Simulation summary

Calculations on inward migration of atomic oxygen at the (0001) surface of ruthenium (O coverage 15.7 nm⁻² (9 per cell), least strongly bound atom, lowest-energy adsorption site → lowest-energy subsurface site (depth ≤ 2.15 Å), others stay on the surface) with RPBE on rescaled rev-vdW-DF2 geometries (remark: not checked against measurements) yield an overall barrier (without zero-point energy) of 4.73 eV. With rev-vdW-DF2, we obtain for out-diffusion of boron at the (110) face of copper (boron at 1.8 atoms per nm², moving from its lowest energy minimum at depths of 2.15 to 4.3 Å to its lowest at depths up to 2.15 Å) (remark: not checked against measurements) an overall barrier (without zero-point energy) of 0.42 eV, a zero-point correction to the barrier of -0.05 eV and a rate prefactor (300 °C) of 1.1e+13 s⁻¹. With ωB97M-V//r2SCAN+rVV10 with a CCSD(T) cluster correction, we obtain for the reaction O-SiH2(NEt2)* + OH → O-SiH2(OH)* + NEt2 (ligand's substitution by a radical; following O-H* + SiH2(NEt2)2 → O-SiH2(NEt2)* + HNEt2; the grafted Si is bonded to one O of the surface) on hydroxylated α-cristobalite SiO$_2$(101) with 4.9 single silanols per nm² (A = 1.63 nm² per surface cell) (remark: not checked against measurements; no saddle was found) an overall barrier (largest rise from any state to a later one, desorption included) of 0.76 eV. With rev-vdW-DF2//r2SCAN+rVV10, we obtain for the reaction O-H* + Zr(NMe2)4 → O-Zr(NMe2)3* + HNMe2 (first ligand exchange) on hydroxylated monoclinic-phase HfO$_2$(-111) slab with 2.3 on-top OH, 2.3 bridging OH and 2.3 H$_2$O per nm² (A = 1.31 nm² per surface cell) (remark: r2SCAN+rVV10 missed its lab check on barriers; a barrierless path may exist; includes a rearrangement after desorption; other bonds change too) an overall barrier (largest rise from any state to a later one, desorption included) of 0.01 eV.